Relaxed structures from a DFT study of AlEt3 adsorbed on hydroxylated bixbyite Y2O3(111), with 3.1 bridging OH per nm²

They can include metastable forms and reference structures, such as a clean host or a free molecule. Learned potentials proposed many of the starting structures, and made any amorphous part.

A slab (AlC6H27O78Y48), relaxed in r2SCAN+rVV10 with the first 49 atoms held:
160
Lattice="14.9658 0 0 -7.4829 12.9608 0 0 0 32" pbc="T T F"
H -1.825 3.313 5.002
H 5.525 9.718 5.001
H -3.696 12.884 5
H 0.259 6.599 5.153
H -1.896 9.438 5.152
H 1.629 9.884 5.155
O -1.912 3.443 5.949
O 5.454 9.578 5.948
O -3.539 12.895 5.947
O 0.044 6.606 6.089
O -1.782 9.615 6.089
O 1.737 9.692 6.09
O 3.625 6.319 6.573
O -3.821 6.657 6.573
O 0.195 12.936 6.573
O 10.947 0.073 6.771
O 9.253 3.142 6.771
O 2.075 3.438 6.77
O 5.58 3.372 6.772
O 7.615 6.438 6.772
O 9.425 9.44 6.77
Y -1.958 5.545 7.085
Y 3.656 8.487 7.086
Y -1.699 11.879 7.085
Y 3.739 2.058 7.239
Y 7.326 2.067 7.162
Y 11.31 2.204 7.24
Y 9.509 5.306 7.162
Y 5.612 5.577 7.162
Y 7.397 8.688 7.24
Y 1.765 5.472 7.426
Y -0.001 8.637 7.362
Y -3.624 8.691 7.426
Y 1.857 11.748 7.427
Y 0.221 2.395 7.503
Y -5.519 11.567 7.505
Y 5.295 11.95 7.504
O 1.839 0.818 7.775
O 13.335 1.179 7.775
O 7.274 10.954 7.776
O 5.481 0.798 8.087
O 11.531 4.343 8.086
O -0.264 4.528 8.118
O 5.435 7.81 8.087
O 3.69 10.464 8.118
O -3.429 10.92 8.118
O -1.657 7.545 8.301
O 1.773 7.75 8.301
O -0.12 10.617 8.302
O 7.576 2.308 9.306
O 5.714 5.243 9.302
O 9.177 5.393 9.308
O 11.032 1.927 9.482
O 3.642 2.441 9.471
O 7.781 8.582 9.476
O 2.042 5.157 9.643
O -4.045 8.596 9.64
O 1.991 12.141 9.646
O 0.229 2.162 9.739
O -5.736 11.682 9.732
O 5.504 12.087 9.737
Y 2.103 0.945 10.11
Y 13.098 1.344 10.105
Y 7.252 10.665 10.11
Y 5.619 1.338 10.187
Y 10.987 4.185 10.19
Y 5.835 7.422 10.188
Y 0.018 4.338 10.339
Y -3.736 10.789 10.322
Y 3.732 10.797 10.326
Y 7.482 4.313 10.358
Y 9.128 1.205 10.488
Y 3.978 4.439 10.47
Y 1.891 7.294 10.538
Y 9.334 7.291 10.48
Y -2.12 7.677 10.53
Y 0.219 10.92 10.545
O -0.218 6.511 10.906
O 1.981 9.511 10.928
O -1.759 9.887 10.919
O 4.027 0.018 10.998
O 12.938 3.484 11.03
O 5.491 9.462 11.007
O 7.186 0.053 11.185
O 11.299 6.171 11.214
O 3.95 6.698 11.178
O 5.792 3.226 11.384
O 9.271 3.38 11.385
O 7.39 6.334 11.385
O 1.639 1.103 12.337
O 7.616 10.984 12.344
O 13.188 0.891 12.355
O 3.436 4.269 12.544
O -4.061 10.66 12.514
O 3.773 11.139 12.533
O 9.531 0.823 12.59
O 0.25 4.193 12.591
O 9.468 7.847 12.586
O -1.899 7.757 12.824
O 0.192 10.637 12.841
O 1.649 7.436 12.879
Y -1.734 3.104 13.2
Y -0.207 6.331 13.155
Y 2.182 9.661 13.171
Y 5.624 9.857 13.216
Y -1.998 9.998 13.179
Y -3.87 12.896 13.203
Y -7.475 12.958 13.29
Y 3.682 6.405 13.441
Y -3.823 6.637 13.43
Y 0.077 12.887 13.42
Y 9.341 3.046 13.532
Y 5.449 3.317 13.536
Y 7.623 6.574 13.538
Y 11.312 0.141 13.578
Y 1.978 3.088 13.585
Y 9.165 9.752 13.569
O 7.343 2.178 13.913
O 9.374 5.262 13.884
O 5.724 5.485 13.901
O 4.018 8.564 13.861
O -1.955 12.13 13.861
O 3.822 1.95 14.068
O 11.36 2.334 14.067
O -2.067 5.178 14.082
O 7.281 8.677 14.089
O -0.037 2.008 14.528
O -3.882 8.827 14.635
H -0.164 8.756 14.575
O 5.74 11.904 14.555
O -5.702 11.985 14.555
O 2.028 11.954 14.689
O 2.252 5.059 14.807
H -0.277 2.089 15.457
H 5.848 11.724 15.493
H -5.572 12.177 15.488
C -0.433 8.554 15.621
H -3.745 8.709 15.579
H 1.952 11.808 15.636
H 2.057 5.203 15.736
H 0.665 6.713 15.689
Al -1.82 5.604 15.812
H -1.442 8.954 15.779
C -0.351 7.056 15.943
H 10.603 6.643 15.982
H 12.659 2.458 16.247
H 0.248 9.167 16.225
H -0.063 3.846 16.464
C -3.556 6.236 16.608
C -1.031 4.131 16.908
H 10.96 5.304 16.982
H -0.344 6.967 17.041
C 13.072 2.887 17.168
H -2.912 8.148 17.485
H 13.6 2.09 17.708
H 12.202 3.147 17.776
C -3.337 7.186 17.795
H -0.748 4.566 17.877
H -4.255 7.405 18.35
H -2.626 6.766 18.512

A slab (AlC6H27O78Y48), relaxed in r2SCAN+rVV10 with the first 49 atoms held:
160
Lattice="14.9658 0 0 -7.4829 12.9608 0 0 0 32" pbc="T T F"
H -1.825 3.313 5.002
H 5.525 9.718 5.001
H -3.696 12.884 5
H 0.259 6.599 5.153
H -1.896 9.438 5.152
H 1.629 9.884 5.155
O -1.912 3.443 5.949
O 5.454 9.578 5.948
O -3.539 12.895 5.947
O 0.044 6.606 6.089
O -1.782 9.615 6.089
O 1.737 9.692 6.09
O 3.625 6.319 6.573
O -3.821 6.657 6.573
O 0.195 12.936 6.573
O 10.947 0.073 6.771
O 9.253 3.142 6.771
O 2.075 3.438 6.77
O 5.58 3.372 6.772
O 7.615 6.438 6.772
O 9.425 9.44 6.77
Y -1.958 5.545 7.085
Y 3.656 8.487 7.086
Y -1.699 11.879 7.085
Y 3.739 2.058 7.239
Y 7.326 2.067 7.162
Y 11.31 2.204 7.24
Y 9.509 5.306 7.162
Y 5.612 5.577 7.162
Y 7.397 8.688 7.24
Y 1.765 5.472 7.426
Y -0.001 8.637 7.362
Y -3.624 8.691 7.426
Y 1.857 11.748 7.427
Y 0.221 2.395 7.503
Y -5.519 11.567 7.505
Y 5.295 11.95 7.504
O 1.839 0.818 7.775
O 13.335 1.179 7.775
O 7.274 10.954 7.776
O 5.481 0.798 8.087
O 11.531 4.343 8.086
O -0.264 4.528 8.118
O 5.435 7.81 8.087
O 3.69 10.464 8.118
O -3.429 10.92 8.118
O -1.657 7.545 8.301
O 1.773 7.75 8.301
O -0.12 10.617 8.302
O 7.566 2.312 9.307
O 5.694 5.24 9.306
O 9.167 5.384 9.301
O 11.028 1.926 9.474
O 3.637 2.437 9.482
O 7.776 8.581 9.471
O 2.038 5.161 9.646
O -4.037 8.61 9.643
O 1.987 12.159 9.639
O 0.235 2.146 9.737
O -5.724 11.677 9.741
O 5.504 12.082 9.731
Y 2.1 0.941 10.107
Y 13.096 1.342 10.11
Y 7.25 10.662 10.111
Y 5.615 1.347 10.191
Y 10.995 4.192 10.187
Y 5.833 7.42 10.188
Y 0.003 4.325 10.327
Y -3.734 10.772 10.34
Y 3.731 10.797 10.322
Y 7.478 4.319 10.358
Y 9.133 1.227 10.476
Y 3.964 4.447 10.489
Y 1.866 7.305 10.546
Y 9.34 7.29 10.467
Y -2.111 7.672 10.537
Y 0.229 10.952 10.527
O -0.236 6.485 10.929
O 1.963 9.533 10.919
O -1.733 9.89 10.905
O 4.032 0.01 11.033
O 12.934 3.469 11.006
O 5.487 9.459 10.997
O 7.183 0.084 11.209
O 11.311 6.186 11.177
O 3.936 6.704 11.187
O 5.775 3.235 11.386
O 9.276 3.389 11.383
O 7.381 6.326 11.383
O 13.192 0.867 12.344
O 7.617 10.985 12.337
O 1.662 1.09 12.358
O 0.279 4.12 12.535
O 9.463 7.845 12.539
O 3.781 11.141 12.514
O 9.552 0.835 12.579
O 3.431 4.287 12.592
O -3.972 10.64 12.594
O 1.631 7.473 12.845
O 0.191 10.72 12.822
O -1.869 7.812 12.882
Y -1.757 3.157 13.216
Y -0.208 6.237 13.172
Y 2.177 9.686 13.179
Y 5.62 9.859 13.203
Y -1.89 9.974 13.15
Y -3.929 12.908 13.206
Y 7.479 12.949 13.295
Y 3.64 6.444 13.422
Y -3.779 6.564 13.439
Y 0.184 12.95 13.421
Y 9.368 3.067 13.535
Y 5.45 3.34 13.535
Y 7.632 6.576 13.535
Y 11.349 0.143 13.568
Y 1.951 3.088 13.582
Y 9.167 9.697 13.581
O 7.357 2.207 13.88
O -2.076 5.194 13.861
O 9.372 5.255 13.899
O 5.699 5.505 13.913
O 4.001 8.582 13.862
O 3.823 1.95 14.079
O 11.359 2.311 14.089
O 7.26 8.669 14.065
O -1.951 12.167 14.057
O -5.726 11.978 14.526
O -0.046 2.035 14.556
H 0.134 8.744 14.611
O 2.101 11.907 14.632
O 5.748 11.9 14.556
O 1.857 5.223 14.692
O -4.252 8.46 14.818
H -0.261 2.031 15.493
H 5.848 11.692 15.489
H -5.493 12.103 15.453
H 1.77 5.363 15.638
H 1.927 11.854 15.576
H -4.036 8.543 15.749
H -2.064 9.074 15.693
C 0.082 9.078 15.657
H 0.938 9.742 15.823
Al -1.736 11.772 15.796
H 7.912 0.487 15.965
C -1.255 9.771 15.963
H 0.254 8.181 16.264
H -3.936 12.903 16.506
H -4.127 11.144 16.569
C -0.299 12.929 16.604
C -3.443 11.969 16.823
H 6.608 0.81 17.015
H -1.352 9.807 17.06
H 1.067 11.403 17.413
C 0.463 12.251 17.754
C -3.261 12.006 18.347
H 1.136 12.931 18.287
H -0.225 11.839 18.497
H -2.611 12.832 18.647
H -2.795 11.088 18.716
H -4.202 12.124 18.895

A slab (AlC6H27O78Y48), relaxed in r2SCAN+rVV10 with the first 49 atoms held:
160
Lattice="14.9658 0 0 -7.4829 12.9608 0 0 0 32" pbc="T T F"
H -1.825 3.313 5.002
H 5.525 9.718 5.001
H -3.696 12.884 5
H 0.259 6.599 5.153
H -1.896 9.438 5.152
H 1.629 9.884 5.155
O -1.912 3.443 5.949
O 5.454 9.578 5.948
O -3.539 12.895 5.947
O 0.044 6.606 6.089
O -1.782 9.615 6.089
O 1.737 9.692 6.09
O 3.625 6.319 6.573
O -3.821 6.657 6.573
O 0.195 12.936 6.573
O 10.947 0.073 6.771
O 9.253 3.142 6.771
O 2.075 3.438 6.77
O 5.58 3.372 6.772
O 7.615 6.438 6.772
O 9.425 9.44 6.77
Y -1.958 5.545 7.085
Y 3.656 8.487 7.086
Y -1.699 11.879 7.085
Y 3.739 2.058 7.239
Y 7.326 2.067 7.162
Y 11.31 2.204 7.24
Y 9.509 5.306 7.162
Y 5.612 5.577 7.162
Y 7.397 8.688 7.24
Y 1.765 5.472 7.426
Y -0.001 8.637 7.362
Y -3.624 8.691 7.426
Y 1.857 11.748 7.427
Y 0.221 2.395 7.503
Y -5.519 11.567 7.505
Y 5.295 11.95 7.504
O 1.839 0.818 7.775
O 13.335 1.179 7.775
O 7.274 10.954 7.776
O 5.481 0.798 8.087
O 11.531 4.343 8.086
O -0.264 4.528 8.118
O 5.435 7.81 8.087
O 3.69 10.464 8.118
O -3.429 10.92 8.118
O -1.657 7.545 8.301
O 1.773 7.75 8.301
O -0.12 10.617 8.302
O 7.578 2.307 9.306
O 5.717 5.243 9.301
O 9.178 5.393 9.308
O 11.032 1.926 9.481
O 3.643 2.441 9.469
O 7.781 8.583 9.475
O 2.039 5.156 9.643
O -4.044 8.598 9.639
O 1.99 12.139 9.647
O 0.228 2.161 9.74
O -5.736 11.683 9.731
O 5.503 12.087 9.737
Y 2.104 0.945 10.109
Y 13.097 1.344 10.106
Y 7.252 10.665 10.109
Y 5.62 1.337 10.187
Y 10.988 4.184 10.19
Y 5.835 7.422 10.187
Y 0.016 4.336 10.342
Y -3.736 10.79 10.32
Y 3.731 10.796 10.327
Y 7.484 4.313 10.358
Y 9.128 1.203 10.489
Y 3.978 4.439 10.464
Y 1.887 7.292 10.539
Y 9.334 7.293 10.477
Y -2.118 7.679 10.529
Y 0.217 10.918 10.548
O -0.221 6.508 10.912
O 1.978 9.51 10.93
O -1.76 9.888 10.921
O 4.027 0.021 10.996
O 12.937 3.482 11.034
O 5.491 9.462 11.006
O 7.186 0.05 11.187
O 11.3 6.173 11.208
O 3.948 6.7 11.173
O 5.794 3.225 11.382
O 9.273 3.377 11.383
O 7.39 6.337 11.382
O 1.64 1.105 12.335
O 7.615 10.987 12.342
O 13.184 0.889 12.357
O 3.437 4.267 12.535
O -4.064 10.667 12.509
O 3.771 11.138 12.534
O 9.531 0.821 12.592
O 0.249 4.195 12.598
O 9.469 7.852 12.583
O -1.897 7.758 12.827
O 1.644 7.435 12.885
O 0.187 10.629 12.851
Y -1.74 3.099 13.209
Y -0.214 6.328 13.16
Y 2.179 9.659 13.174
Y 5.623 9.858 13.215
Y -2.006 9.998 13.182
Y -3.87 12.898 13.201
Y 0.007 0 13.288
Y 3.688 6.408 13.434
Y -3.824 6.635 13.419
Y 0.075 12.885 13.422
Y 9.34 3.043 13.532
Y 5.45 3.318 13.534
Y 7.624 6.576 13.534
Y 11.31 0.14 13.582
Y 1.983 3.09 13.58
Y 9.164 9.757 13.564
O 7.342 2.176 13.912
O 9.372 5.262 13.863
O 5.728 5.486 13.895
O 4.019 8.564 13.86
O -1.958 12.131 13.861
O 3.823 1.952 14.067
O 11.357 2.331 14.078
O -2.08 5.175 14.071
O 7.283 8.68 14.087
O -0.04 2.007 14.523
O -3.863 8.859 14.622
O 5.741 11.902 14.555
O -5.703 11.989 14.554
H -0.24 8.671 14.689
O 2.028 11.947 14.691
O 2.287 5.069 14.8
H -0.248 2.108 15.457
H 5.852 11.716 15.491
H -5.572 12.182 15.486
H -3.731 8.733 15.565
H 1.95 11.804 15.638
H 2.123 5.213 15.734
C -0.478 8.445 15.74
Al -1.899 5.537 15.825
H 0.609 6.592 15.751
H 10.618 6.779 15.887
H -1.478 8.85 15.934
C -0.399 6.938 16.028
H 0.227 9.037 16.336
H 0.784 3.704 16.39
H 10.338 4.249 16.37
H -1.746 3.035 16.483
C 11.295 6.206 16.537
C -1.334 3.956 16.928
C 10.462 5.045 17.11
H -0.376 6.825 17.124
C 0.148 3.776 17.279
H -3.45 6.921 17.346
H 9.46 5.356 17.422
H 0.524 4.633 17.845
H 0.352 2.888 17.891
H -1.889 4.038 17.871
H 10.948 4.596 17.978

A slab (AlC6H27O78Y48), relaxed in r2SCAN+rVV10 with the first 49 atoms held:
160
Lattice="14.9658 0 0 -7.4829 12.9608 0 0 0 32" pbc="T T F"
H -1.825 3.313 5.002
H 5.525 9.718 5.001
H -3.696 12.884 5
H 0.259 6.599 5.153
H -1.896 9.438 5.152
H 1.629 9.884 5.155
O -1.912 3.443 5.949
O 5.454 9.578 5.948
O -3.539 12.895 5.947
O 0.044 6.606 6.089
O -1.782 9.615 6.089
O 1.737 9.692 6.09
O 3.625 6.319 6.573
O -3.821 6.657 6.573
O 0.195 12.936 6.573
O 10.947 0.073 6.771
O 9.253 3.142 6.771
O 2.075 3.438 6.77
O 5.58 3.372 6.772
O 7.615 6.438 6.772
O 9.425 9.44 6.77
Y -1.958 5.545 7.085
Y 3.656 8.487 7.086
Y -1.699 11.879 7.085
Y 3.739 2.058 7.239
Y 7.326 2.067 7.162
Y 11.31 2.204 7.24
Y 9.509 5.306 7.162
Y 5.612 5.577 7.162
Y 7.397 8.688 7.24
Y 1.765 5.472 7.426
Y -0.001 8.637 7.362
Y -3.624 8.691 7.426
Y 1.857 11.748 7.427
Y 0.221 2.395 7.503
Y -5.519 11.567 7.505
Y 5.295 11.95 7.504
O 1.839 0.818 7.775
O 13.335 1.179 7.775
O 7.274 10.954 7.776
O 5.481 0.798 8.087
O 11.531 4.343 8.086
O -0.264 4.528 8.118
O 5.435 7.81 8.087
O 3.69 10.464 8.118
O -3.429 10.92 8.118
O -1.657 7.545 8.301
O 1.773 7.75 8.301
O -0.12 10.617 8.302
O 7.573 2.317 9.306
O 5.712 5.245 9.309
O 9.176 5.415 9.317
O 11.028 1.928 9.475
O 3.644 2.445 9.474
O 7.781 8.579 9.482
O 2.045 5.154 9.639
O 1.992 12.146 9.64
O 0.228 2.147 9.73
O -4.044 8.607 9.652
O -5.736 11.685 9.737
O 5.509 12.079 9.734
Y 2.105 0.949 10.11
Y 13.095 1.344 10.112
Y 7.261 10.661 10.111
Y 5.621 1.343 10.187
Y 10.992 4.194 10.191
Y 5.838 7.415 10.191
Y 0.008 4.319 10.323
Y -3.736 10.794 10.321
Y 3.73 10.804 10.312
Y 7.488 4.321 10.365
Y 9.132 1.213 10.482
Y 3.975 4.441 10.483
Y 1.876 7.291 10.533
Y 9.337 7.306 10.522
Y -2.1 7.687 10.536
Y 0.22 10.933 10.538
O -0.222 6.482 10.906
O 1.976 9.521 10.907
O -1.755 9.906 10.913
O 4.029 0.023 11.001
O 12.929 3.474 11.01
O 5.496 9.465 10.997
O 7.19 0.058 11.186
O 11.303 6.206 11.204
O 3.941 6.696 11.174
O 5.789 3.231 11.388
O 9.278 3.377 11.377
O 7.388 6.335 11.419
O 13.193 0.857 12.346
O 1.644 1.113 12.338
O 7.629 10.935 12.379
O 0.275 4.118 12.529
O -4.054 10.66 12.527
O 3.788 11.135 12.523
O 9.544 0.816 12.58
O 3.435 4.285 12.578
O 9.423 7.86 12.653
O -1.827 7.794 12.838
O 1.638 7.465 12.854
O 0.196 10.636 12.852
Y -0.199 6.234 13.15
Y 2.176 9.652 13.139
Y -1.755 3.153 13.218
Y 5.592 9.902 13.174
Y -1.977 10.007 13.166
Y -3.85 12.925 13.216
Y -7.469 12.959 13.288
Y 3.651 6.422 13.418
Y -3.717 6.581 13.423
Y 0.091 12.894 13.423
Y 9.364 3.025 13.529
Y 5.459 3.328 13.54
Y 11.328 0.145 13.582
Y 1.954 3.085 13.576
Y 7.675 6.521 13.587
Y 9.243 9.778 13.624
O 9.408 5.229 13.845
O 4.039 8.561 13.767
O 7.352 2.182 13.91
O -2.067 5.195 13.869
O 5.721 5.496 13.902
O -1.941 12.145 13.863
O 3.82 1.979 14.085
O 11.363 2.304 14.092
O 7.252 8.695 14.283
O -5.651 12.045 14.514
O -0.047 2.026 14.552
O 5.755 11.903 14.554
O 1.873 5.217 14.685
O -3.784 8.799 14.652
O 2.039 11.955 14.685
H -0.263 2.017 15.489
H 5.84 11.648 15.478
H -5.594 12.095 15.474
H 1.824 5.36 15.635
H -3.718 8.755 15.611
H 1.984 11.808 15.634
H 9.944 6.611 15.955
H 4.691 6.896 15.992
Al 7.16 8.602 16.093
H 4.732 9.537 16.051
H 7.53 5.889 16.156
H -5.562 10.067 16.483
H 7.949 11.044 16.552
C 7.888 6.8 16.667
C 5.282 8.872 16.733
C 4.499 7.554 16.848
C 8.357 10.061 16.834
C 9.401 6.683 16.902
H 3.413 7.694 16.928
H 9.794 7.554 17.433
H 9.683 5.794 17.476
H 7.385 6.707 17.643
H 4.815 6.986 17.727
H 5.264 9.381 17.706
C 8.375 9.976 18.371
H 8.767 9.016 18.717
H 7.363 10.061 18.774
H -5.988 10.758 18.844
